Calculated properties

Mg6IrIn2 in Immm by r²SCAN -> N(EF) including spin-orbit coupling 0.38 per eV per atom
triclinic NaCu2TeCl8 in P-1 by r2SCAN+rVV10 -> dNN(Cu–Cl) 2.22 Å, dNN(Te–Cl) 2.51 Å, dNN(Na–Cl) 2.72 Å